Simulation summary

CuSO$_4$·3H$_2$O (space group Cc)
functional: r²SCAN+U+rVV10
minimum hydrogen–oxygen bond distance d$_{min}$: 0.98 Å
minimum sulfur–oxygen bond distance d$_{min}$: 1.47 Å
minimum copper–oxygen bond distance d$_{min}$: 1.95 Å

Ca$_3$MoN$_3$ (space group P6$_3$/m)
functional: r²SCAN
minimum molybdenum–nitrogen bond distance d$_{min}$: 1.86 Å
minimum calcium–nitrogen bond distance d$_{min}$: 2.47 Å

ScZrP$_2$ (space group R-3m)
functional: r²SCAN
minimum scandium–phosphorus bond distance d$_{min}$: 2.64 Å
minimum zirconium–phosphorus bond distance d$_{min}$: 2.65 Å

LiPtIn$_2$ (space group Fm-3m)
functional: r²SCAN
minimum lithium–indium bond distance d$_{min}$: 2.83 Å
minimum platinum–indium bond distance d$_{min}$: 2.83 Å

PdGa$_6$Ge$_2$ (space group P-62m)
functional: r²SCAN
minimum gallium–germanium bond distance d$_{min}$: 2.59 Å
minimum palladium–gallium bond distance d$_{min}$: 2.62 Å

Er7IrI12 (space group No. 148)
functional: r²SCAN+rVV10
minimum erbium–iridium bond distance d$_{min}$: 2.64 Å
minimum erbium–iodine bond distance d$_{min}$: 3.00 Å

ScFeRh$_2$ (space group P4/mmm)
functional: r²SCAN
minimum iron–rhodium bond distance d$_{min}$: 2.68 Å
minimum scandium–rhodium bond distance d$_{min}$: 2.68 Å

Ti$_2$MnPt$_2$CuGa$_2$ (space group P-4m2)
functional: r²SCAN
minimum titanium–copper bond distance d$_{min}$: 2.64 Å
minimum titanium–platinum bond distance d$_{min}$: 2.64 Å
minimum platinum–gallium bond distance d$_{min}$: 2.65 Å
minimum manganese–gallium bond distance d$_{min}$: 2.67 Å

Ba$_3$Ni$_3$Ga$_8$ (space group Immm)
functional: r²SCAN
minimum nickel–gallium bond distance d$_{min}$: 2.36 Å
minimum barium–nickel bond distance d$_{min}$: 3.16 Å
minimum barium–gallium bond distance d$_{min}$: 3.28 Å

Ca$_4$Pd$_2$N (space group I4/mmm)
functional: r²SCAN
minimum calcium–nitrogen bond distance d$_{min}$: 2.36 Å
minimum calcium–palladium bond distance d$_{min}$: 2.89 Å

Sc$_2$RhGeSi (space group C2/m)
functional: r²SCAN
minimum rhodium–silicon bond distance d$_{min}$: 2.35 Å
minimum rhodium–germanium bond distance d$_{min}$: 2.58 Å
minimum scandium–silicon bond distance d$_{min}$: 2.74 Å
minimum scandium–germanium bond distance d$_{min}$: 2.76 Å

Sr6RhBi2 (space group P-62m)
functional: r²SCAN+rVV10
minimum strontium–rhodium bond distance d$_{min}$: 3.20 Å
minimum strontium–bismuth bond distance d$_{min}$: 3.42 Å

YSc4Mg15 (space group P4/mmm)
functional: r²SCAN
minimum scandium–magnesium bond distance d$_{min}$: 3.16 Å
first-neighbor distance r(Mg–Mg): 3.17 Å
minimum yttrium–magnesium bond distance d$_{min}$: 3.24 Å

TlPaBr$_6$ (space group R-3)
functional: r²SCAN+rVV10
minimum protactinium–bromine bond distance d$_{min}$: 2.71 Å
minimum thallium–bromine bond distance d$_{min}$: 3.28 Å

Ra3Fe3TaSi2O14 (space group P321)
functional: r²SCAN+U
minimum silicon–oxygen bond distance d$_{min}$: 1.60 Å
minimum iron–oxygen bond distance d$_{min}$: 1.87 Å
minimum tantalum–oxygen bond distance d$_{min}$: 1.99 Å
minimum radium–oxygen bond distance d$_{min}$: 2.77 Å

In2Sn2Se5 (space group C2/m)
functional: r²SCAN+rVV10
minimum indium–selenium bond distance d$_{min}$: 2.53 Å
minimum tin–selenium bond distance d$_{min}$: 2.81 Å

Sr$_2$MgAg$_3$ (space group Fmmm)
functional: r²SCAN
minimum magnesium–silver bond distance d$_{min}$: 2.74 Å
minimum strontium–silver bond distance d$_{min}$: 3.45 Å

NH4SnBr3 (space group R3)
functional: r²SCAN+rVV10
minimum nitrogen–hydrogen bond distance d$_{min}$: 1.03 Å
minimum hydrogen–bromine bond distance d$_{min}$: 2.43 Å
minimum tin–bromine bond distance d$_{min}$: 2.75 Å

CsHIF (space group Cm)
functional: r²SCAN+rVV10
minimum hydrogen–fluorine bond distance d$_{min}$: 0.97 Å
minimum hydrogen–iodine bond distance d$_{min}$: 2.27 Å
minimum cesium–fluorine bond distance d$_{min}$: 2.99 Å

Cs2BaHgSb2 (space group Pmc21)
functional: r²SCAN+rVV10
minimum mercury–antimony bond distance d$_{min}$: 2.85 Å
minimum barium–antimony bond distance d$_{min}$: 3.57 Å
minimum cesium–antimony bond distance d$_{min}$: 3.63 Å

La2Pd3ZnSn4 (space group P-4m2)
functional: r²SCAN
minimum palladium–tin bond distance d$_{min}$: 2.62 Å
minimum zinc–tin bond distance d$_{min}$: 2.70 Å
minimum lanthanum–tin bond distance d$_{min}$: 3.44 Å

Ba$_2$Au$_3$Sn (space group Imm2)
functional: r²SCAN
minimum gold–tin bond distance d$_{min}$: 2.66 Å
first-neighbor distance r(Au–Au): 2.78 Å
minimum barium–gold bond distance d$_{min}$: 3.52 Å

Na4NpO4(OH)3·2H2O (space group P-1)
functional: r²SCAN
minimum oxygen–hydrogen bond distance d$_{min}$: 0.97 Å
minimum neptunium–oxygen bond distance d$_{min}$: 1.89 Å
minimum sodium–oxygen bond distance d$_{min}$: 2.31 Å

RbNCl (space group P21/c)
functional: r²SCAN+rVV10
first-neighbor distance r(N–N): 1.09 Å
minimum rubidium–chlorine bond distance d$_{min}$: 3.23 Å